First-principles data

hydroxylated, reconstructed SrO-terminated (001) surface of tetragonal SrTiO<sub>3</sub>, with OH bridging two Sr and lattice OH, after adsorbing 3.3 HF per nm², removal of one surface atom as H2O(g), in-plane supercell area: 1.21 nm2; rev-vdW-DF2//r2SCAN+rVV10 (remark: not checked against measurements; an upper bound); lowest removal energy found among the sites, with any ligands supplied by the surface 1.01 eV